crystal & space group & case & method & remark & result \\
\hline
single Rh adatom on clean AlN(10$\bar{1}$0) & - & - & transition-state theory on rev-vdW-DF2 with r²SCAN+rVV10's prefactor & the same calculation in r2SCAN+rVV10 missed its lab check on barriers & adatom hop rate per path along the second-easiest diffusion direction at 25 °C 3.5e-09 s⁻¹; adatom hop rate per path along the second-easiest diffusion direction at 100 °C 5.4e-05 s⁻¹; adatom hop rate per path along the second-easiest diffusion direction at 250 °C 3.2 s⁻¹; adatom hop rate per path along the second-easiest diffusion direction at 400 °C 1400 s⁻¹ \\
surface step W(CH$_3$)Cl$_5$* + H* → WCl$_5$* + CH$_4$* on the (110) face of tungsten & - & - & r²SCAN+rVV10//rev-vdW-DF2 & this method puts whole depositions too far uphill & reaction energy at infinite separation of the adsorbed species -2.38 eV \\
an isolated pair of neutral Cl and Ba atoms & - & lowest electronic state found, head-on collision, by centre-of-mass energy & scalar-relativistic PBE0 & not checked against measurements & minimum internuclear distance at a collision energy of 1 eV 1.939 angstrom; minimum internuclear distance at a collision energy of 3 eV 1.866 angstrom; minimum internuclear distance at a collision energy of 10 eV 1.697 angstrom; minimum internuclear distance at a collision energy of 30 eV 1.459 angstrom; minimum internuclear distance at a collision energy of 100 eV 1.151 angstrom; minimum internuclear distance at a collision energy of 300 eV 0.857 angstrom \\
an N vacancy in a stack of amorphous HfO2 between TiN(001) electrodes with 5.2 more O per nm² & - & in the electrode's outer plane at interface 1, at a site bonded to 1 Hf + 5 Ti, 8.6×10¹³ per cm² & r2SCAN meta-GGA & one site in one model; the defect moves or rebonds away from this site; not checked against measurements & E$_f$ at the electrode's E$_F$ (N$_2$ molecule reference) 1.36 eV \\
V(110)/wz-AlN(0001)/V(110) heterostructure under short-circuit conditions & - & 8 cation planes thick, bcc V strained to fit the film, abrupt single-domain model, planes counted from the interface that the polarization points away from & r²SCAN+rVV10 & not checked against measurements & cation–anion polar displacement along the film normal in cation plane 7 0.61 angstrom; cation–anion polar displacement along the film normal in cation plane 8 0.64 angstrom \\
amorphous In-Ga-Zn oxide (In:Ga:Zn = 5:1:3) & - & 24 Zn atoms, defect-free, quenched sample 3 & LAK on r²SCAN geometries & such values missed their lab check; a learned potential made the glass & avg. ⁶⁷Zn QCC magnitude (C_Q, all sites) 19.9 MHz; mean zinc-67 quadrupolar coupling magnitude C_Q for the 20 atoms with 4 oxygen nearest neighbours 20.7 MHz; mean zinc-67 quadrupolar coupling magnitude C_Q for the 4 atoms with 5 oxygen nearest neighbours 15.6 MHz \\
H-terminated Si(001)-(2×1) apart from the reaction site, with one Ge atom in the nearest equivalent top-layer site not bonded to the reaction site & - & reaction Cl* + H* → HCl(g) (recombinative desorption) at neighbouring atoms of two dimers in one row (Si-Cl and Si-H), 2.36 nm² cell & HSE06-D3(BJ)//r²SCAN+rVV10 with a ωB97M-V cluster correction & r2SCAN+rVV10 missed its lab check on barriers; a lower path may exist; the saddle may be that of another motion & activation energy 3.24 eV; reverse barrier height with respect to the products in their adsorbed state 0.05 eV; energetic span δE, max(E$_j$ − E$_i$) with state j after state i, desorption included 3.24 eV \\
NF$_3$ on Si(111) terminated by one H atom per surface Si atom & - & coverage 0.87 per nm², intact & HSE06-D3//r²SCAN+rVV10 & not checked against measurements; at best metastable, as a reacted form is lower in r2SCAN+rVV10 & adsorption energy, negative when adsorption is favourable -0.10 eV \\
amorphous 1:3:2 indium-gallium-zinc oxide & - & Ga atom (bonded to 4 O; 3.49 Å from the defect) at an O vacancy (charge 0; the missing O was bonded to 3 Ga; nearest metals Ga at 1.4 Å, Ga at 1.6 Å, Ga at 3.3 Å, Zn at 3.3 Å and Zn at 3.3 Å) & r2SCAN meta-GGA & not checked against measurements; a learned potential made the glass; with the core hole its sign may differ & initial-state Ga 1s binding energy relative to the average for gallium in the defect-free film 0.01 eV; defect-induced initial-state shift in the Ga 1s binding energy of the same atom -0.13 eV \\
interstitial H near the interface of Si3N4 on the polar faces of GaN & - & 0.0 Å into the amorphous Si3N4 from interface 2, the N face, (000-1), of GaN against Si3N4, bonded to 1 N at charge +1, bonded to 1 N at charge -1 & HSE06 hybrid DFT & one site in one model; the defect moves or rebonds away from this site; the H stays a proton, with its electrons on the stack's own atoms; this method missed its lab check & effective electron correlation energy, U_eff, of the defect in charge state 0 -2.52 eV \\
amorphous InGaZnO4 (cooled at 3 K/ps) & - & O atom (bonded to 2 In; to 3 In without the defect; 2.92 Å from the defect) at an O vacancy (charge 0; the missing O was bonded to 1 In, 1 Ga and 1 Zn; nearest metals Ga at 1.5 Å, Zn at 1.8 Å, In at 1.8 Å, In at 3.4 Å and Zn at 3.4 Å) & r2SCAN meta-GGA & not checked against measurements; a learned potential made the glass; with the core hole its sign may differ & initial-state O 1s binding energy relative to the average for oxygen in the defect-free film -0.86 eV; defect-induced initial-state shift in the O 1s binding energy of the same atom -0.15 eV \\
Al(CH$_3$)$_2$Cl/Mo(321) adsorption system & - & - & r²SCAN+rVV10//rev-vdW-DF2 & the same calculation in rev-vdW-DF2 missed its lab check on binding energies; some starts fell apart, so it may be short-lived & harmonic Gibbs free energy of adsorption at 10 Pa and 200 °C -1.71 eV; harmonic Gibbs free energy of adsorption at 10 Pa and 300 °C -1.41 eV; harmonic Gibbs free energy of adsorption at 10 Pa and 400 °C -1.12 eV \\
aqueous conversion of [Zn(SO3)(H2O)5] (octahedral, singlet, ligand bound by 1 O) to [Zn(SO3)(H2O)3] (square pyramidal, singlet, ligand bound by 2 O) & - & balanced by liquid water; ligand, in any protonation state: sulfite & r²SCAN-D4/SMD//B3LYP-D4 with no outer waters & not checked against measurements & standard Gibbs free energy change at 25 °C 13.3 kJ mol⁻¹ \\
GaN in the flat-layer P6_3/mmc-type hexagonal structure (planarity imposed), 33.3% of cation sites occupied by La & - & clamped to the wurtzite phase's (0001) plane at +2% biaxial strain, one quasi-random Ga32La16N48 cell & r²SCAN+rVV10 & - & V per cation 29.80 Å^3; c/a lattice parameter ratio 1.605; σ$_∥$ (mean in-plane stress, tensile positive) -2.7 GPa \\
Al$_2$Cu & #140 & - & r2SCAN meta-GGA & not checked against measurements & Schottky defect formation energy per formula unit, non-interacting defects 3.28 eV; E$_f$ of an antisite pair at infinite separation 1.36 eV; Cu Frenkel pair formation energy for well-separated defects 2.07 eV; Al Frenkel pair formation energy for well-separated defects 3.43 eV \\
C$_2$H$_6$ on Ge(100)-(2×1) with each dimer atom capped by a single Cl & - & coverage 0.78 per nm², intact & r²SCAN+rVV10 & not checked against measurements & adsorption energy, negative when adsorption is favourable -0.17 eV \\
dissociative electron capture by V(SiH$_3$)Cl$_3$ in the gas phase giving VCl$_3$ + SiH$_3$⁻ & - & - & B2GP-PLYP-D3(BJ)//ωB97X-D3(BJ) & not checked against measurements; spin-contaminated & E$_{th}$ (thermochemical, 0 K) 0.08 eV \\
AlNi & #221 & (5 4 $\bar{1}$) face, unreconstructed, vicinal to (110) & DFT (PBEsol) & not checked against measurements & work function Φ 4.70 eV \\
bixbyite O$_3$Y$_2$ & - & vacant Y site complexed with O-site F (VY–FO), charge -2, on the Y site with 6 O at 2.28 Å, atom: Y with 5 O at 2.12 to 2.36 Å and 1 F at 2.40 Å, 2.4 Å from the defect & HSE06 ΔSCF on r²SCAN geometries & such values missed their lab check, which had only other elements & Y 3d core-level shift relative to the same site in the perfect crystal -0.44 eV; Y 3d core-level binding energy shift relative to the average over Y sites in the perfect crystal -0.46 eV \\
gas-phase reaction SiF(OMe)3 → Si(OMe)3 + F & - & - & PBE0-D3(BJ) & - & bond dissociation enthalpy at 298 K 658.9 kJ mol⁻¹; ΔrS(298 K, 1 bar) 149 J/(mol K) \\
gaseous SnH2Et & - & name: ethyldihydridotin & CCSD(T)//ωB97X-D3(BJ) & not checked against measurements & vertical ionization potential 7.76 eV; adiabatic ionisation energy 7.02 eV; vertical electron affinity EA_v 1.18 eV; EA (adiabatic) 1.79 eV; anion VDE 2.18 eV \\
gaseous SiCl2(NHMe2)⁺ & - & doublet, cation of: dichloro(dimethylamine)silicon & ωB97X-D3(BJ) & - & Si Hirshfeld charge 0.41 e; partial charge per Cl atom (Hirshfeld) 0.00 e; Hirshfeld charge on the dimethylamine ligand 0.59 e; Hirshfeld spin population on the Si atom 0.68; spin population (Hirshfeld) of each chlorine atom 0.11; Hirshfeld spin population on the dimethylamine ligand 0.1 \\
third transition state in the aqueous cleavage of the Si-Si bond of Si(SiH3)(OH)2-SiH3 (a cluster model of silicon) by OH⁻ & - & 3 further explicit waters, etchant at 1 mol/L, associative path; at this point: H transfer & B3LYP-D4/C-PCM & - & internuclear distance of the scissile Si–Si bond to the leaving group 4.084 angstrom; imaginary frequency (absolute value) 1021 cm-1 \\
bare RuAl (110) substrate & - & F atom (bonded to C, and to Ru of the surface) of intact adsorbed CF3, coverage 1.00 per nm² & r²SCAN on r²SCAN+rVV10 geometries & at best metastable, as a reacted form is lower & initial-state Bader charge of F (no core hole) -0.65 e; Bader charge on F in the core-hole state, including the charge of the hole 0.00 e; Bader electrons gained by the adsorbate upon core-hole creation (overestimates the charge transfer) 0.46 \\
the reaction CHCHCHCHCH* → CHCHCCHCH* + H* on Ni(111) & - & - & optB88-vdW//rev-vdW-DF2 & not checked against measurements & reaction energy at infinite separation of the adsorbed species -0.19 eV \\
gaseous Fe(C4H6)(CO)2⁻ & - & doublet, anion of: (butadiene)dicarbonyliron & ωB97X-D3(BJ) & - & Fe Hirshfeld charge -0.03 e; Hirshfeld charge on the butadiene ligand -0.48 e; lowest sum of C and O Hirshfeld charges within one carbonyl ligand -0.25 e; Hirshfeld charge of the most positive CO ligand -0.24 e; Hirshfeld spin population on the Fe atom 1.25; Hirshfeld spin population on the butadiene ligand -0.04 \\
dissociative ionization of gas-phase CHBr by electron impact to give CH⁺ + Br + 2e⁻ & - & - & PBE0-D3(BJ)//ωB97X-D3(BJ) & a ground state's spin is unsure & E$_{th}$ (thermochemical, 0 K) 14.43 eV \\
AlN$_2$Ti & #141 & N-vacancy-assisted migration of N-site Sn, an ordered alloy & PBEsol on r²SCAN geometries & the same calculation in r2SCAN missed its lab check & activation energy for diffusion with a frozen-in vacancy concentration 2.18 eV \\
NNb$_2$ & #162 & vacancy-mediated migration of Ru, on Nb's site, paired with a vacancy of Nb & PBEsol on r²SCAN geometries & not checked against measurements; a structure wasn't relaxed in its final electronic state & E$_b$(solute–vacancy), with E$_b$ > 0 for attraction 0.53 eV \\
Al-doped antipolar orthorhombic Pbca HfO$_2$ with 6.25% Al on the cation sites and 1.56% charge-compensating O vacancies on the O sites & - & clamped to the polar phase's (111) plane at +2% biaxial strain, in its own lowest orientation, one quasi-random Hf30Al2O63 cell & r²SCAN+rVV10 & not checked against measurements & theoretical band gap (counting any defect levels) 4.41 eV \\
a shorted capacitor of wurtzite Zn0.67Mg0.33O (0001) between Nb-ended NbN(111) electrodes & - & 8 cation planes thick, ordered alloy with zigzag chains of the rarer cation, rock-salt NbN strained to fit the film, single domain & PBEsol on r²SCAN+rVV10 geometries & not checked against measurements; an interface reacted; carriers spilled into the film in r2SCAN+rVV10, so barriers and fields reflect a pinned band edge, not the interface & internal electric field along the film normal (positive along the polarization) -3.7 MV/cm \\
amorphous oxide of In and Zn in the atomic ratio 1:1 & - & In atom (neighbours O at 2.10, 2.16, 2.17, 2.20, 2.25 and 2.39 Å; nearest metal In at 3.01 Å; 2.65 Å from the defect) at interstitial H (charge 0; as H on metal; nearest metals Zn at 1.7 Å, In at 2.2 Å, Zn at 2.3 Å, In at 2.6 Å and Zn at 2.9 Å) & LAK on r²SCAN geometries & a learned potential made the glass; the structure isn't a minimum in HSE06; this form is never the stable one in HSE06 & site-projected s spin magnetisation (PAW sphere) -0.003 electrons; p component of the local spin magnetization in the PAW sphere -0.004 electrons; d-projected spin population within the atomic PAW sphere 0.000 electrons \\